Calculations on the gas-phase dissociative ionization e⁻ + ReO2(NMe2) → ReO2 + NMe2⁺ + 2 e⁻ with PBE0-D3(BJ)//ωB97X-D3(BJ) (remark: not checked against measurements; a ground state's spin is unsure; the ion is taken intact, though it has a lower isomer) yield a reaction threshold energy from thermochemistry at 0 K of 13.00 eV. With hybrid DFT (HSE06), we obtain for the point defect Sc_{Si} in α-quartz SiO₂ [P3₂21, No. 154] (charge 0, spin 1/2, about C1 symmetry, nucleus: Sc with 4 O at 1.89 to 2.11 Å, part of the defect, 2.11 Å from the atom with the most spin) (remark: transition-metal guests' couplings missed their lab check; HSE06, which gave the structure, may spread the hole too far) an isotropic ⁴⁵Sc hyperfine coupling constant A_iso of -20.2 MHz and a ⁴⁵Sc dipolar hyperfine coupling constant T (A∥ = a_iso + 2T) of -0.21 MHz. Calculations on gaseous SiF2Cl2 (name: dichlorodifluorosilane) with ωB97M-V//ωB97X-D3(BJ) (remark: not checked against measurements) yield a negative-ion vertical detachment energy of 2.74 eV. With transition-state theory on optB88-vdW//r2SCAN+rVV10 (no better than guessing on published processes), we obtain for the initial uptake of HfCl4 after the inhibitor (dimethylamino)trimethylsilane (100 Pa; a layer with a one-molecule gap in each cell wherever it stays, which leaves SiOCH with none) on adsorbate-free Cu(111) against model SiOCH (methylated a-SiO₂, 2.8 Si-bound CH₃ and 1.4 OH per square nanometre) (precursor partial pressure 10 Pa) (remark: r2SCAN+rVV10 missed its lab check on sticking probabilities; first steps on ideal surfaces, not a film's selectivity; one patch of a glass that a learned potential made; the limits are for a further step that takes 1 s or no time; the slab may have a lower form; this approach missed its lab check on selectivity) a lower bound on log10 of the ratio of uptake rates, Cu(111) to SiOCH, at 150 °C of -8.0, a lower bound on log10 of the ratio of uptake rates, Cu(111) to SiOCH, at 250 °C of -9.0, a lower bound on log10 of the ratio of uptake rates, Cu(111) to SiOCH, at 350 °C of -9.5, an upper limit of log10(R_Cu(111)/R_SiOCH) for uptake at 150 °C of 0.1, an upper limit of log10(R_Cu(111)/R_SiOCH) for uptake at 250 °C of 0.5 and an upper limit of log10(R_Cu(111)/R_SiOCH) for uptake at 350 °C of 1.0. Calculations on the gas-phase dissociative electron attachment e⁻ + MoCl3(NEt2) → MoCl3 + NEt2⁻ with B2GP-PLYP-D3(BJ)//ωB97X-D3(BJ) (remark: not checked against measurements) yield a reaction threshold energy from thermochemistry at 0 K of 2.50 eV. With DFT (r2SCAN), we obtain for a Zn atom (with a share of the trapped electrons; neighbours O at 2.03, 2.03 and 2.30 Å; nearest metal Ga at 2.55 Å; 5.51 Å from the defect) at interstitial H (charge -1; as a hydroxyl; nearest metals Zn at 2.5 Å, Zn at 2.5 Å, Ga at 2.7 Å, In at 2.9 Å and Ga at 3.0 Å) in InGaZnO₄ in the amorphous phase (remark: such values missed their lab check; a learned potential made the glass; it may ionize in a larger cell; metals trap two of the electrons, and in HSE06 such forms are almost never as stable as charge +1; the sign means little, as η is near 1) a ⁶⁷Zn quadrupolar coupling constant C_Q of -17.4 MHz and an asymmetry parameter of the nuclear quadrupole interaction of 0.98. With transition-state theory on ωB97M(2)//PBE0-D3(BJ), we obtain for the gas-phase reaction BH2Br → BH + HBr (remark: not checked against measurements; the saddle lies below the separated products) a log10 k∞ (s⁻¹) at 200 °C of -32.6, a log10 k∞ (s⁻¹) at 300 °C of -24.3 and a log10 k∞ (s⁻¹) at 400 °C of -18.5. With DFT (r2SCAN), we obtain for the point defect Al_{Ni} in orthorhombic Ni₅Al₃ [Cmmm, No. 65] (Ni 2a site, a < b) a point-defect relaxation volume from a 192-site supercell calculation of 4.3 Å^3, a nearest defect atom–Ni distance of 2.43 Å and a Bader charge on the Al point-defect atom of 1.92 e. Calculations on adsorbed Al(CH₃) on the (0001) surface of cobalt (slab area 0.85 × 10⁻¹⁴ cm² per cell) with rev-vdW-DF2 yield a work function of the adsorbate-covered surface at 5.9 per nm² of 4.40 eV, an adsorbate Bader charge, averaged over the adlayer, at 5.9 adsorbates/nm² of 1.02 e, a work function of the adsorbate-covered surface at 7.1 per nm² of 4.42 eV, an adsorbate Bader charge, averaged over the adlayer, at 7.1 adsorbates/nm² of 1.04 e, a work function of the adsorbate-covered surface at 8.2 per nm² of 4.42 eV and an adsorbate Bader charge, averaged over the adlayer, at 8.2 adsorbates/nm² of 1.04 e. Calculations on cleavage of the RuI₂(CO)₃–CO bond in gas-phase RuI₂(CO)₄ with B2GP-PLYP-D3(BJ)//ωB97X-D3(BJ) (remark: not checked against measurements) yield a bond dissociation energy D_0 of 1.39 eV. With HSE06 on r2SCAN geometries, we obtain for 4H-SiC (P63mc) doped with 7.6×10²⁰ cm⁻³ P (1.56% of the C sublattice) (neutral dopants periodically arranged on hexagonal sites (4 Si neighbors, symmetry 3m), undoped lattice constants from r2SCAN, SOC omitted) (remark: not checked against measurements; another form is close in energy, and other methods may prefer it) a Fermi velocity relative to that of the undoped band, corrected for supercell zone folding of 1.01, an unfolded spectral weight at the Fermi level of 98 %, a projection of the band onto P atoms at the Fermi surface of 2.2 % and a projected weight of the undoped band on the atom to be replaced, at the Fermi surface of 0.3 %. Calculations on F at the Σ3 (111)[11̄0] symmetric tilt grain boundary in bcc Mo (solute in interstitial positions, 2.91 per nm² of boundary area) with r2SCAN + Landauer transport (remark: this method missed its lab check on pure metals' clean boundaries; may not be converged) yield an excess specific resistance relative to the clean boundary of 0.085 fΩ m², an area-normalized resistance of 0.870 fΩ m², a mean electron reflection probability of 51.3 % and a ballistic Landauer conductance per unit area of 0.5896 ×10¹⁵ S/m². With PBEsol + Kubo-Greenwood, we obtain for randomly placed H atoms on C sites in WC [P-6m2] (11.8 per 100 lattice sites, or 24% of the C sites, atoms at rest, averaged over directions) (remark: not checked against measurements; not fully relaxed) a residual resistivity ρ0 of 159 micro-ohm cm and a specific residual resistivity of the defects ρ0/c of 14 μΩ cm per % of sites. Calculations on gaseous AlH2(NCO) (name: dihydrido(isocyanato)aluminium) with ωB97M-V without VV10//ωB97X-D3(BJ) yield a μ_tot of 2.16 D. With a collision-limit estimate on ωB97M(2)//PBE0-D3(BJ), we obtain for the gas-phase reaction WF2Cl4 → WFCl4 + F (remark: not checked against measurements) an upper-limit estimate of log10(k∞ / s⁻¹) at T = 200 °C of -23.5, an upper-limit estimate of log10(k∞ / s⁻¹) at T = 300 °C of -16.2 and an upper-limit estimate of log10(k∞ / s⁻¹) at T = 400 °C of -11.1. Calculations on 1/2[11̄0](111) slip in cubic SiC [F4̄3m, No. 216] (on the shuffle plane, slip plane compressed equibiaxially by 2%) with HSE06 on r2SCAN geometries (remark: not checked against measurements) yield an unstable stacking energy, atoms relaxed only perpendicular to the fault plane of 4133 mJ/m².